Compound & Case & Functional & Remark & Result \\
\hline
amorphous In-Zn-O with In:Zn = 1:1 & O atom (bonded to 3 In and 1 Zn; 3.37 Å from the defect) at an O vacancy holding one H (charge +1; as H on metal; the missing O was bonded to 2 In and 2 Zn; nearest metals Zn at 1.9 Å, In at 2.1 Å, Zn at 2.6 Å, In at 3.0 Å and In at 3.6 Å) & LAK on r²SCAN geometries & such values missed their lab check; a learned potential made the glass & ¹⁷O quadrupole coupling constant (C_Q) -2.07 MHz \\
amorphous In-Zn-O with In:Zn = 2:1 & O atom (bonded to 4 In; 2.96 Å from the defect) at interstitial H (charge +1; as a hydroxyl; nearest metals In at 2.6 Å, In at 2.7 Å, In at 2.7 Å, Zn at 2.8 Å and In at 2.9 Å) & LAK on r²SCAN geometries & such values missed their lab check; a learned potential made the glass; includes a lasting rearrangement of the glass & ¹⁷O quadrupole coupling constant (C_Q) 2.50 MHz \\
amorphous Ga-Zn-O with Ga:Zn = 1:1 & O atom (bonded to 2 Ga and 1 Zn; 3.72 Å from the defect) at an O vacancy with one H 2.8 Å away (charge -1; as H on metal; the missing O was bonded to 2 Ga and 1 Zn; the metals nearest to the vacant site are Ga at 1.5 Å, Zn at 1.9 Å, Ga at 2.1 Å, Zn at 3.3 Å and Ga at 3.4 Å) & HSE06 on r²SCAN geometries & such values missed their lab check; a learned potential made the glass; metals trap two of the electrons & ¹⁷O quadrupole coupling constant (C_Q) 3.96 MHz \\
amorphous In-Ga-Zn oxide (In:Ga:Zn = 2:3:1) & O atom (bonded to 2 In and 1 Ga at 1.81 to 2.18 Å), defect-free, quenched sample 4 & r²SCAN with semicore states & such values missed their lab check; a learned potential made the glass & ¹⁷O quadrupole coupling constant (C_Q) 5.20 MHz \\
amorphous Ga$_{2}$O$_{3}$ & O atom (bonded to 3 Ga; 2.92 Å from the defect) at interstitial H (charge -1; as H on metal; nearest metals Ga at 1.5 Å, Ga at 2.4 Å, Ga at 3.1 Å, Ga at 3.2 Å and Ga at 3.3 Å) & LAK on r²SCAN geometries & such values missed their lab check; a learned potential made the glass; usually not the lowest form at this charge & ¹⁷O quadrupole coupling constant (C_Q) 4.49 MHz \\
amorphous In-Zn-O with In:Zn = 1:2 & O atom (bonded to 3 In and 1 Zn; 3.00 Å from the defect) at an O vacancy holding two H (charge 0; as two H on metals; the missing O was bonded to 1 In and 3 Zn; nearest metals Zn at 1.8 Å, In at 1.8 Å, Zn at 2.2 Å, Zn at 2.7 Å and In at 3.2 Å) & LAK on r²SCAN geometries & such values missed their lab check; a learned potential made the glass & ¹⁷O quadrupole coupling constant (C_Q) 1.83 MHz \\
amorphous In-Ga-O with In:Ga = 1:2 & O atom (bonded to 3 Ga; to 4 Ga without the defect; 3.40 Å from the defect) at interstitial H (charge -1; as H on metal; nearest metals In at 1.7 Å, In at 2.3 Å, Ga at 3.0 Å, In at 3.1 Å and Ga at 3.1 Å) & LAK on r²SCAN geometries & such values missed their lab check; a learned potential made the glass; usually not the lowest form at this charge & ¹⁷O quadrupole coupling constant (C_Q) 3.07 MHz \\
amorphous In-Ga-O with In:Ga = 1:5 & O atom (bonded to 1 In and 2 Ga; 3.10 Å from the defect) at an O vacancy (charge +2; the missing O was bonded to 1 In and 2 Ga; nearest metals Ga at 1.7 Å, Ga at 2.3 Å, In at 2.5 Å, Ga at 3.0 Å and Ga at 3.2 Å) & DFT (r2SCAN) & such values missed their lab check; a learned potential made the glass; the sign means little, as η is near 1 & ¹⁷O quadrupole coupling constant (C_Q) 4.20 MHz; electric-field-gradient (EFG) asymmetry η 0.91 \\
amorphous In-Ga-Zn-O (In:Ga:Zn = 10:1:1) & O atom (bonded to 3 In and 1 Zn; 3.37 Å from the defect) at an O vacancy holding one H (charge -1; as H on metal; the missing O was bonded to 3 In and 1 Zn; nearest metals In at 2.1 Å, In at 2.1 Å, Zn at 2.2 Å, In at 2.6 Å and Zn at 3.7 Å) & DFT (r2SCAN) & such values missed their lab check; a learned potential made the glass; it may ionize in a larger cell; metals trap two of the electrons, and in HSE06 such forms are almost never as stable as charge +1 & ¹⁷O quadrupole coupling constant (C_Q) 2.93 MHz; electric-field-gradient (EFG) asymmetry η 0.78 \\
amorphous In-Ga-Zn-O (In:Ga:Zn = 1:3:6) & O atom (bonded to 1 Ga and 3 Zn; 3.33 Å from the defect) at an O vacancy holding one H (charge +1; as H on metal; the missing O was bonded to 2 Ga and 2 Zn; nearest metals Zn at 1.8 Å, Ga at 1.9 Å, Ga at 2.4 Å, Zn at 2.4 Å and Ga at 3.5 Å) & HSE06 on r²SCAN geometries & such values missed their lab check; a learned potential made the glass & ¹⁷O quadrupole coupling constant (C_Q) -2.68 MHz \\
amorphous In-Ga-O with In:Ga = 2:1 & O atom (bonded to 3 Ga at 1.92 to 2.00 Å), pristine, quenched model 6 & r²SCAN with semicore states & such values missed their lab check; a learned potential made the glass; the sign means little, as η is near 1 & ¹⁷O quadrupole coupling constant (C_Q) -2.12 MHz \\
amorphous In-Ga-Zn-O (In:Ga:Zn = 3:2:1) & O atom (bonded to 2 In and 1 Ga; 2.87 Å from the defect) at interstitial H (charge -1; as H on metal; nearest metals In at 1.9 Å, In at 1.9 Å, Zn at 2.3 Å, In at 2.7 Å and Ga at 3.3 Å) & LAK on r²SCAN geometries & such values missed their lab check; a learned potential made the glass; usually not the lowest form at this charge & ¹⁷O quadrupole coupling constant (C_Q) 4.52 MHz \\
amorphous In-Zn-O with In:Zn = 1:5 & O atom (bonded to 2 In and 2 Zn; 2.90 Å from the defect) at an O vacancy holding one H (charge -1; as H on metal; the missing O was bonded to 4 Zn; nearest metals Zn at 1.9 Å, Zn at 1.9 Å, Zn at 2.0 Å, Zn at 2.5 Å and In at 3.0 Å) & LAK on r²SCAN geometries & such values missed their lab check; a learned potential made the glass; it may ionize in a larger cell; metals trap two of the electrons, and in HSE06 such forms are almost never as stable as charge +1; the sign means little, as η is near 1 & ¹⁷O quadrupole coupling constant (C_Q) 2.18 MHz \\
amorphous In-Ga-Zn oxide (In:Ga:Zn = 5:1:3) & O atom (bonded to 4 In; 2.71 Å from the defect) at interstitial H (charge -1; as H on metal; nearest metals Zn at 1.7 Å, In at 1.9 Å, In at 2.7 Å, In at 3.3 Å and Ga at 3.3 Å) & LAK on r²SCAN geometries & such values missed their lab check; a learned potential made the glass; usually not the lowest form at this charge & ¹⁷O quadrupole coupling constant (C_Q) 3.56 MHz \\
amorphous In-Ga-Zn-O (In:Ga:Zn = 1:3:2) & O atom (bonded to 3 Ga and 1 Zn; to 2 Ga and 1 Zn without the defect; 3.31 Å from the defect) at an O vacancy (charge 0; the missing O was bonded to 1 In and 2 Ga; nearest metals Ga at 1.8 Å, In at 1.8 Å, Ga at 2.8 Å, Ga at 3.3 Å and Zn at 3.3 Å) & LAK on r²SCAN geometries & such values missed their lab check; a learned potential made the glass & ¹⁷O quadrupole coupling constant (C_Q) -3.38 MHz \\
amorphous Ga-Zn-O with Ga:Zn = 1:2 & O atom (bonded to 4 Zn; 3.46 Å from the defect) at an O vacancy (charge +2; the missing O was bonded to 3 Zn; nearest metals Zn at 2.1 Å, Zn at 2.7 Å, Zn at 2.7 Å, Ga at 3.2 Å and Zn at 3.3 Å) & DFT (r2SCAN) & such values missed their lab check; a learned potential made the glass; includes a lasting rearrangement of the glass & ¹⁷O quadrupole coupling constant (C_Q) 5.83 MHz; electric-field-gradient (EFG) asymmetry η 0.39 \\
underdense amorphous InGaZnO$_{4}$ of density 4.75 g/cm³ & O atom (neighbours Ga at 1.88 Å (which has 4 O), In at 2.10 Å (5 O), In at 2.14 Å (5 O); 3.61 Å from the defect) at an O vacancy holding one H (charge -1; as H on metal; the missing O was bonded to 2 In, 1 Ga and 1 Zn; nearest metals In at 1.7 Å, Ga at 2.0 Å, In at 2.4 Å, Zn at 2.7 Å and Zn at 3.4 Å) & DFT (r2SCAN) & such values missed their lab check; a learned potential made the glass; it may ionize in a larger cell; metals trap two of the electrons, and in HSE06 such forms are almost never as stable as charge +1 & ¹⁷O quadrupole coupling constant (C_Q) 5.25 MHz; electric-field-gradient (EFG) asymmetry η 0.64 \\
amorphous In2O3 & O atom (bonded to 4 In; 3.92 Å from the defect) at an O vacancy with one H 2.8 Å away (charge -1; as H on metal; the missing O was bonded to 4 In; the metals nearest to the vacant site are In at 1.8 Å, In at 2.1 Å, In at 2.1 Å, In at 2.6 Å and In at 3.7 Å) & HSE06 on r²SCAN geometries & such values missed their lab check; a learned potential made the glass; it may ionize in a larger cell; metals trap two of the electrons, and in HSE06 such forms are almost never as stable as charge +1 & ¹⁷O quadrupole coupling constant (C_Q) 0.83 MHz \\
amorphous In-Ga-Zn-O (In:Ga:Zn = 5:1:6) & O atom (bonded to 1 In and 2 Zn; 3.53 Å from the defect) at interstitial H (charge -1; as a hydroxyl; nearest metals Zn at 2.5 Å, Zn at 2.6 Å, Ga at 2.6 Å, Zn at 2.7 Å and Zn at 3.0 Å) & DFT (r2SCAN) & such values missed their lab check; a learned potential made the glass; it may ionize in a larger cell; metals trap two of the electrons, and in HSE06 such forms are almost never as stable as charge +1; includes a lasting rearrangement of the glass & ¹⁷O quadrupole coupling constant (C_Q) 4.90 MHz; electric-field-gradient (EFG) asymmetry η 0.59 \\
amorphous In-Ga-Zn-O (In:Ga:Zn = 1:2:1) & O atom (bonded to 2 Ga and 1 Zn; 1.91 Å from the defect) at interstitial H (charge -1; as a hydroxyl; nearest metals Zn at 2.3 Å, Zn at 2.4 Å, Ga at 2.6 Å, Zn at 2.8 Å and Ga at 3.1 Å) & DFT (r2SCAN) & such values missed their lab check; a learned potential made the glass; metals trap two of the electrons, and in HSE06 such forms are almost never as stable as charge +1 & ¹⁷O quadrupole coupling constant (C_Q) -3.97 MHz; electric-field-gradient (EFG) asymmetry η 0.73 \\
amorphous In-Ga oxide (In:Ga = 1:1) & O atom (bonded to 1 In and 2 Ga; 2.93 Å from the defect) at an O vacancy holding one H (charge -1; as H on metal; the missing O was bonded to 1 In and 2 Ga; nearest metals Ga at 1.6 Å, Ga at 1.6 Å, In at 2.3 Å, In at 3.4 Å and Ga at 3.6 Å) & HSE06 on r²SCAN geometries & such values missed their lab check; a learned potential made the glass; metals trap two of the electrons, and in HSE06 such forms are almost never as stable as charge +1 & ¹⁷O quadrupole coupling constant (C_Q) 5.30 MHz \\
amorphous In-Ga-Zn-O (In:Ga:Zn = 1:4:1) & O atom (bonded to 1 In and 2 Ga at 1.81 to 2.12 Å), pristine, quenched model 8 & r²SCAN with semicore states & such values missed their lab check; a learned potential made the glass & ¹⁷O quadrupole coupling constant (C_Q) 5.25 MHz \\
amorphous In-Zn oxide (In:Zn = 1:3) & O atom (bonded to 1 In and 3 Zn at 1.92 to 2.19 Å), defect-free, quenched sample 6 & LAK on r²SCAN geometries & such values missed their lab check; a learned potential made the glass & ¹⁷O quadrupole coupling constant (C_Q) 2.04 MHz \\
amorphous Ga-Zn-O with Ga:Zn = 5:1 & O atom (bonded to 2 Ga and 1 Zn; 2.66 Å from the defect) at an O vacancy holding one H (charge -1; as H on metal; the missing O was bonded to 3 Ga; nearest metals Ga at 1.9 Å, Ga at 2.0 Å, Ga at 2.5 Å, Ga at 2.9 Å and Zn at 3.0 Å) & DFT (r2SCAN) & such values missed their lab check; a learned potential made the glass; metals trap two of the electrons; includes a lasting rearrangement of the glass & ¹⁷O quadrupole coupling constant (C_Q) 4.53 MHz; electric-field-gradient (EFG) asymmetry η 0.39 \\